Simulation summary

When the Li_Ga–Zn_Ga center in hexagonal GaN (charge -1, spin 1, about Cs symmetry, nucleus: N with 3 Ga at 1.95 Å and 1 Li at 2.28 Å, with the most spin) is calculated with DD-PBE0 on HSE06 geometries, the ¹⁴N Fermi contact hyperfine constant is 11.7 MHz, the nitrogen-14 anisotropic hyperfine parameter (A∥ − a)/2 is 17.1 MHz, the ¹⁴N NQCC is 4.02 MHz and the spin density integrated over the atom's Voronoi cell is 0.731 electrons.
When the C interstitial at the Al-terminated θ-CuAl₂(001)–N-terminated WC-type TaN(0001) coincidence interphase boundary (energetically preferred site, 1.08 nm² of interface per solute atom, 3:15 surface cells matched at 15°, mismatch strain of 0.1% and -3.7% taken up by TaN) is calculated with r2SCAN (remark: an idealized interface, with no sites tried inside the TaN), the closest C-Al separation at the solute atom is 1.92 Å and the Voronoi volume of the C solute is 11.8 Å³.
We ran HSE06 on polar orthorhombic (Pca21) ZrO₂ with Zn on 6.25% of the cation sites and W on 6.25% of the cation sites (zero external stress, random alloy modelled by one Zr₂₈Zn₂W₂O₆₄ SQS) (remark: not checked against measurements) and found that its computed band gap Eg (counting any defect levels) is 4.19 eV.
We ran PBEsol on Mn diffusion along the coincidence interface of Cu(111) with Al-terminated wurtzite AlN(0001) (13:9 surface unit cells, twist angle 13.9°, in-plane strain in AlN of -2.2% and -2.2%) (remark: the same calculation in r2SCAN missed its lab check; an idealized interface) and found that its activation energy for diffusion along [1̄01] (including any defect formation energy) is 2.02 eV, its activation energy for diffusion along [12̄1] (including any defect formation energy) is 2.02 eV, its activation energy in the easiest direction minus the bulk value is -0.01 eV and its difference between grain-boundary and bulk activation energies plus segregation energy (lowest-barrier direction) is -0.06 eV.
We ran r2SCAN molecular dynamics on the recoil ejection of O from the surface of bare rutile TiO₂(110) (single trajectory, O bonded to 3 Ti atoms of the slab and 1.11 Å lower than the highest atom, given 11.02 eV of kinetic energy along the outward normal, 1.15 nm² supercell, T = 0 K) and found that its force on O at 59.42 fs (positive back toward the surface) is 0.28 eV/Å.
When barium and niobium co-doped tetragonal-phase ZrO₂ (P42/nmc), at 3.12% and 6.25% of cation sites, respectively (zero external stress, random alloy modelled by one Zr₂₉Nb₂BaO₆₄ SQS) is calculated with r2SCAN+rVV10 (remark: this method missed its lab check), the total energy relative to the ferroelectric orthorhombic phase (Pca21) is 15.9 meV per formula unit.
We ran B3LYP-D4/C-PCM on the aqueous oxidation of the Si-B bond of SiH2(OH)-BH3⁻ (a cluster model of boron-doped silicon) by H2O2 with NH3 (3 additional explicit water molecules, 1 M preassociated etchant, single-step oxidation) (remark: this method missed its lab check) and found that its G(top) − G(bottom) at 25 °C for the two points that set the ωB97M-V barrier is 100.9 kJ mol⁻¹.
When the reaction Mg* + 2 Cl* + 2 CH3SH(g) → Mg vacancy + Mg(SCH3)2(g) + 2 HCl(g) at a top Mg atom (originally bonded to 5 Cl) on (101̄4) MgCl₂ (periodic surface cell, 1.56 nm² in area) is calculated with r2SCAN+rVV10 (remark: this method missed its lab check on which materials etch), the overall reaction energy per atom removed is 5.22 eV.